Computed values

Si (silicon), V$_\text{Si}$ defect, net spin 1 μB at charge +1 and 0 μB at charge 0 / HSE06 (remark: the spin is unsure; a lower electronic state was found; may be wrong, to judge by measurements; such energies were too low in their lab check) / vertical emission energy for radiative electron capture at charge state +1: 0.40 eV / vertical absorption energy for exciting a valence band electron to the defect at charge +1: 0.74 eV
cubic diamond (carbon), Cu$_\text{C}$ defect, net spin 3 μB at charge 0 and 2 μB at charge -1 / HSE06 (remark: such energies were too low in their lab check) / vertical emission energy for radiative electron capture at charge state 0: 2.42 eV / vertical photoionization energy for electron emission from charge state -1: 2.78 eV / vertical photoluminescence energy for hole capture at charge -1: 2.51 eV / vertical absorption energy for exciting a valence band electron to the defect at charge 0: 2.87 eV
β-Si3N4 [P63/m], Rh on Si's site, net spin 2 μB at charge -1 and 3 μB at charge -2 / DD-r2SCAN (remark: such values missed their lab check) / vertical emission energy for radiative electron capture at charge state -1: 2.44 eV / vertical photoionization energy for electron emission from charge state -2: 4.15 eV / vertical photoluminescence energy for hole capture at charge -2: 2.80 eV / vertical absorption energy for exciting a valence band electron to the defect at charge -1: 4.51 eV
α-alumina [R-3c], V$_\text{Al}$ defect, net spin 2 μB at charge -1 and 1 μB at charge -2, in a metastable form at charge -1 / r2SCAN (remark: less sure for a partly filled level; such energies were too low in their lab check) / vertical emission energy for radiative electron capture at charge state -1: 5.58 eV / vertical photoionization energy for electron emission from charge state -2: 6.72 eV / vertical photoluminescence energy for hole capture at charge -2: 0.43 eV / vertical absorption energy for exciting a valence band electron to the defect at charge -1: 1.57 eV
InP (indium phosphide), Au$_\text{In}$ defect, net spin 3 μB at charge +1 and 2 μB at charge 0 / r2SCAN (remark: the spin is unsure; a lower electronic state was found; one charge would lose its carrier to a band; such energies were too low in their lab check) / vertical emission energy for radiative electron capture at charge state +1: 0.93 eV / vertical absorption energy for exciting a valence band electron to the defect at charge +1: 0.10 eV
m-hafnium oxide, Sr$_\text{Hf}$–H$_\text{i}$ pair, net spin 1 μB at charge +2 and 0 μB at charge +1, in a metastable form at charge +1 / HISS (remark: such values missed their lab check) / vertical emission energy for radiative electron capture at charge state +2: 4.20 eV
alpha-quartz SiO2 [P3221], Cr on Si's site, net spin 1 μB at charge +1 and 2 μB at charge 0 / DD-r2SCAN (remark: such values missed their lab check) / vertical emission energy for radiative electron capture at charge state +1: 7.00 eV / vertical photoionization energy for electron emission from charge state 0: 9.54 eV / vertical photoluminescence energy for hole capture at charge 0: 1.04 eV / vertical absorption energy for exciting a valence band electron to the defect at charge +1: 3.58 eV
4H-silicon carbide [P6$_{3}$mc], Fe$_\text{i}$ defect, net spin 3 μB at charge +1 and 2 μB at charge 0, in a metastable form at charge 0 / HSE06 (remark: such energies were too low in their lab check) / vertical emission energy for radiative electron capture at charge state +1: 0.61 eV / vertical photoionization energy for electron emission from charge state 0: 1.39 eV / vertical photoluminescence energy for hole capture at charge 0: 1.75 eV / vertical absorption energy for exciting a valence band electron to the defect at charge +1: 2.53 eV
wurtzite GaN [P63mc], Sb on N's site, net spin 1 μB at charge +1 and 0 μB at charge 0 / HISS (remark: such values missed their lab check) / vertical emission energy for radiative electron capture at charge state +1: 2.25 eV / vertical photoionization energy for electron emission from charge state 0: 3.37 eV / vertical photoluminescence energy for hole capture at charge 0: 0.68 eV / vertical absorption energy for exciting a valence band electron to the defect at charge +1: 1.81 eV
monoclinic zirconia, Ca$_\text{Zr}$ defect, net spin 1 μB at charge -1 and 0 μB at charge -2 / HSE06 (remark: one charge is never the lowest (negative U); such energies were too low in their lab check) / vertical emission energy for radiative electron capture at charge state -1: 3.07 eV
zinc blende SiGe, Nb$_\text{Si}$ defect, an ordered alloy, net spin 0 μB at charge +1 and 1 μB at charge 0 / HSE06 (remark: such energies were too low in their lab check) / vertical emission energy for radiative electron capture at charge state +1: 0.58 eV / vertical absorption energy for exciting a valence band electron to the defect at charge +1: 0.51 eV
Ge (germanium), Ti$_\text{Ge}$ defect, net spin 1 μB at charge -1 and 2 μB at charge -2, in a metastable form at charge -1 / HSE06 (remark: it has rearranged away from the named sites; a lower state was found; one charge would lose its carrier to a band; this level is far from its measurements; such energies were too low in their lab check) / vertical photoluminescence energy for hole capture at charge -2: 0.78 eV
AlN (aluminum nitride), Be$_\text{Al}$–V$_\text{Al}$ pair, net spin 2 μB at charge +2 and 1 μB at charge +1 / HISS (remark: the same atoms are lower as another defect; such values missed their lab check) / vertical emission energy for radiative electron capture at charge state +2: 4.35 eV / vertical photoionization energy for electron emission from charge state +1: 6.12 eV / vertical photoluminescence energy for hole capture at charge +1: 0.49 eV / vertical absorption energy for exciting a valence band electron to the defect at charge +2: 2.26 eV
InGaZnO4 [P2/m], Mn on Ga's site, with its cations ordered, net spin 3 μB at charge +1 and 4 μB at charge 0 / HSE06 (remark: such energies were too low in their lab check) / vertical emission energy for radiative electron capture at charge state +1: 0.61 eV / vertical absorption energy for exciting a valence band electron to the defect at charge +1: 2.41 eV
monoclinic gallium oxide, V$_\text{O}$ defect, on the O site with 3 Ga neighbours at a mean 1.91 Å, net spin 1 μB at charge +1 and 0 μB at charge 0, in a metastable form at charge 0 / HISS (remark: one charge is never the lowest (negative U); the host also self-traps holes; such values missed their lab check) / vertical photoluminescence energy for hole capture at charge 0: 2.05 eV / vertical absorption energy for exciting a valence band electron to the defect at charge +1: 4.94 eV